Computed values

With transition-state theory on r2SCAN+rVV10, we obtain for the reaction Hf(NMe2)4 → C8H23HfN4* + H* (by C-H scission; Hf(NMe2)4 = tetrakis(dimethylamido)hafnium) at a full inhibitor layer of (diethylamino)trimethylsilane (bound by SiMe3(NEt2) → SiC7H18N* + ½ H2; 2.0 per nm²), less one molecule per cell, on clean tungsten (110) surface (1.48 nm² surface unit cell, gas-phase pressure of 10 Pa) (remark: not checked against measurements; an unconfirmed saddle; with estimated vibrations) a Arrhenius activation energy of the reaction from the adsorbed state (250 °C) of 0.21 eV, a log10 of the prefactor of the reaction from the adsorbed state in s⁻¹ (250 °C) of 13.1, a log10 of the rate constant of the reaction from the adsorbed state in s⁻¹ (250 °C) of 11.1, a log10 of the reverse rate constant in s⁻¹ (250 °C) of 0.8 and a log10 of the reaction probability per collision (250 °C) of 0.0. Calculations on the reaction OH* + triazole → C2H2N3* + H2O (triazole = 1,2,4-triazole) on amorphous SiO2 with 4.1 OH/nm² (1.45 nm² surface unit cell, gas-phase pressure of 10 Pa) with transition-state theory on ωB97M-V//r2SCAN+rVV10 (remark: r2SCAN+rVV10 missed its lab check on sticking probabilities; one patch of a glass that a learned potential made; the slab has a lower form) yield a Arrhenius activation energy of the reaction from the adsorbed state (250 °C) of 1.45 eV, a log10 of the rate constant of the reaction from the adsorbed state in s⁻¹ (250 °C) of -2.5, a log10 of the reverse rate constant in s⁻¹ (250 °C) of 6.7 and a log10 of the reaction probability per collision (250 °C) of -8.7. With transition-state theory on HSE06-D3(BJ)//r2SCAN+rVV10, we obtain for the reaction N-H* + Hf(MeCp)2Me2 → N-Hf(MeCp)2Me* + CH4 (Hf(MeCp)2Me2 = dimethylbis(methylcyclopentadienyl)hafnium) at a full inhibitor layer of acetylacetone (enol) (bound by Hacac + NH2* → C5H7O2* + NH3; 3.4 per nm²), less one molecule per cell, on amorphous Si3N4 with surface densities of 4.3 NH2 and 4.3 NH per nm² (1.16 nm² surface unit cell, gas-phase pressure of 10 Pa) (remark: not checked against measurements; its edge-sharing tetrahedra may be unusually reactive; one patch of a glass that a learned potential made; the slab has a lower form; with estimated vibrations) a Arrhenius activation energy of the reaction from the adsorbed state (250 °C) of 2.65 eV, a log10 of the rate constant of the reaction from the adsorbed state in s⁻¹ (250 °C) of -14.2 and a log10 of the reaction probability per collision (250 °C) of -24.7. With transition-state theory on r2SCAN+rVV10, we obtain for the reaction Mo(CO)6 → Mo(CO)5* + CO at a full inhibitor layer of bis(dimethylamino)dimethylsilane (bound by SiMe2(NMe2)2 + H* → SiC4H12N* + C2H7N; 1.8 per nm²), less one molecule per cell, on amorphous Al2O3 with 7.2 OH per nm² (1.11 nm² cell, gas at 10 Pa) (remark: not checked against measurements; an unconfirmed saddle; one patch of a glass that a learned potential made; the slab has a lower form; with estimated vibrations) a Arrhenius activation energy of the reaction from the adsorbed state (250 °C) of 1.06 eV, a log10 of the prefactor of the reaction from the adsorbed state in s⁻¹ (250 °C) of 12.1, a log10 of the rate constant of the reaction from the adsorbed state in s⁻¹ (250 °C) of 1.8, a log10 of the reverse rate constant in s⁻¹ (250 °C) of 6.0 and a log10 of the reaction probability per collision (250 °C) of -8.1.